Calculated properties

r2SCAN with HSE06 band edges run on AgCuHgSiS4 (I-4), aluminum replacing silicon finished: number of unpaired electrons in the 0 charge state = 1, number of unpaired electrons in the -1 charge state = 0.00
r2SCAN with HSE06 band edges run on orthorhombic As2O5, oxygen vacancy, lattice site 4a (0.1 0.32 0.54), host decomposition products as atomic reservoirs finished: E_f(q = +2, E_F = E_VBM) = -2.93 eV, E_f(q = +1, E_F = E_VBM) = -0.41 eV, E_f(q = 0, E_F = E_VBM) = 2.15 eV, E_f(q = -1, E_F = E_VBM) = 5.38 eV, E_f(q = -2, E_F = E_VBM) = 8.91 eV
r2SCAN run on Lu6Ge4O17 (P2/c), Ge–Lu antisite pair, charge: 0 finished: formation energy of a pair of neighbouring anti-site defects = 2.91 eV
r2SCAN+rVV10 run on B2 CsI(100) surface, outermost layer half a plane of I, subsurface Cs finished: energy of filled surface states above the top of the valence band = 0.49 eV, depth of empty surface states below the conduction band minimum = 0.13 eV, isotropic part of the surface stress tensor (positive for tension) = -0.1 N/m
r2SCAN run on zinc-blende AlAs, silicon replacing aluminum adjacent to silicon replacing aluminum finished: metastable charge-state transition level (1+/2+) referenced to the VBM = 1.47 eV, metastable charge-state transition level (0/1+) referenced to the VBM = 1.48 eV
r2SCAN run on gamma-TiAl (P4/mmm), dilute Mg dopant (remark: it replaces Ti; with a chemical potential of -0.37 eV for the replaced atom) finished: heat of solution with respect to the pure elemental solute = 0.53 eV
r2SCAN+rVV10 with HSE06 band edges run on Hg2GeSiAs4 (I-4), Al on Ge's site, in the growth that favours it most finished: ΔH_f (E_F = E_VBM + E_g/2) = 0.37 eV
r2SCAN run on CaPdPt2O6(021) surface (Cmmm), outermost layer 2 O, subsurface O finished: change in distance of the outermost O atoms from the slab midplane on relaxation = -0.07 angstrom
r2SCAN with HSE06 band edges run on MgS (R3m), interstitial lithium atom finished: charge-state transition level (0/1+) referenced to the VBM = 4.43 eV, charge-state transition level (0/1+) under the CBM = 0.10 eV
HSE06 run on double perovskite Ba2YTaO6 (Fm-3m), yttrium vacancy (remark: The perfect crystal gains by a distortion that a defect or a carrier set off in another calculation, so it is probably unstable at 0 K, and these numbers are for the undistorted form) finished: charge-state transition level (2+/3+) referenced to the VBM = 1.24 eV, charge-state transition level (2+/3+) under the CBM = 3.72 eV
DD-RSH-CAM run on NiAs-type MgTe (P63/mmc), lithium replacing magnesium finished: charge-state transition level (1-/0) referenced to the VBM = 0.02 eV, charge-state transition level (1-/0) under the CBM = 1.66 eV
r2SCAN run on LaNi2Si2 (I4/mmm), Ni and Si on each other's sites, charge: 0 finished: formation energy of a pair of neighbouring anti-site defects = 1.59 eV
r2SCAN run on Ba2Zn2B6O13 (P-1), neutral barium vacancy, 2i, frac. coords. 0.08 0.45 0.34, μ_Ba at the Ba-rich limit finished: energy of formation = 10.2 eV
r2SCAN run on Cu3VTe3Se(11-20) surface (R3m), outermost layer half a plane of Cu2Te2, subsurface CuVTeSe finished: change in distance of the outermost Cu atoms from the slab midplane on relaxation = -0.42 angstrom, change in distance of the outermost Te atoms from the slab midplane on relaxation = 0.02 angstrom
r2SCAN run on Cu2Cd0.917Mg0.083SiSe4 (Pmn21), random alloy finished: average volume per atom = 22 Å³ per atom
r2SCAN run on VCoSi(101) surface (Pnma), outermost layer VSi, subsurface V, from the bulk band edges finished: ionization potential (IP) = 4.3 eV
r2SCAN+rVV10 run on Sr2ZrTe4(010) surface (Pbam), outermost layer Te, subsurface Zr, from the bulk band edges finished: electron affinity χ = 4.9 eV
r2SCAN with HSE06 band edges run on CuGa2AsS2 (I-4m2), As on S's site, in the growth that favours it most (remark: further charges may be stable) finished: E_f(q = -1, E_F = E_VBM) = 1.31 eV
r2SCAN run on MgIr3Si7 (R-3c), neutral iridium vacancy, Ir-rich finished: energy of formation = 4.0 eV
r2SCAN run on EuRu2Ge2(001) surface (I4/mmm), outermost layer half a plane of Eu, subsurface Ge finished: surface energy = 1.1 J m⁻²
r2SCAN run on Y3AlO6(110) surface (Cmc21), outermost layer O, subsurface Y, O and Al finished: surface energy = 1.1 J m⁻²
r2SCAN run on Cr3Ir (Pm-3n), (111) surface, ending in half a plane of Ir over 3 Cr finished: work function φ = 4.1 eV
r2SCAN run on ErFe2Si2(001) surface (I4/mmm), outermost layer half a plane of Er, subsurface Si finished: change in distance of the outermost Er atoms from the slab midplane on relaxation = -0.28 angstrom
r2SCAN with HSE06 band edges run on Mg2(BO3)F (Pnma), Cl on O's site, site 4c at 0.03 0.25 0.86, in the growth that favours it most finished: ΔH_f (E_F = E_VBM + E_g/2) = 2.13 eV
r2SCAN+U run on SrV4O8 (C2/m) finished: formation energy relative to the convex hull = 86 meV atom⁻¹, calculated density = 3.93 g/cm^3
r2SCAN run on Na2Mg2FeH8(110) surface (Pbam), outermost layer H, subsurface 2 Na, from the bulk band edges finished: ionization potential (IP) = 3.4 eV
r2SCAN run on LiCaGaN2(010) surface (P21/c), outermost layer LiN, subsurface CaGaN, from the bulk band edges finished: ionization potential (IP) = 3.4 eV
r2SCAN run on La0.762Nd0.238AlO3 (Pm-3m), statistically disordered mixed crystal finished: formation energy from the elements = -3.6 eV/atom
HSE06 run on rutile TiO2, vacancy-assisted diffusion of substitutional aluminum on titanium sites, net charge -5 (remark: The guest and the vacancy have formal charges of one sign, so they may repel, and be kept together only by the definition; this method missed its lab check) finished: 3D migration barrier = 1.54 eV
r2SCAN run on AuIn2(001) surface (P21/m), outermost layer half a plane of In, subsurface Au finished: work function φ = 4.2 eV
r2SCAN with HSE06 band edges run on Sr2LaGaO5 (Fmmm), lanthanum vacancy finished: charge-state transition level (0/1+) referenced to the VBM = 0.05 eV, charge-state transition level (0/1+) under the CBM = 4.94 eV
r2SCAN with HSE06 band edges run on Sr2Ge3O8 (C2/m), germanium vacancy, 4h site at (0, 0.26, 0.5) finished: charge-state transition level (1+/2+) referenced to the VBM = 0.59 eV, charge-state transition level (1+/2+) under the CBM = 4.08 eV, charge-state transition level (0/1+) referenced to the VBM = 1.29 eV, charge-state transition level (0/1+) under the CBM = 3.38 eV, charge-state transition level (1-/0) referenced to the VBM = 1.81 eV, charge-state transition level (1-/0) under the CBM = 2.85 eV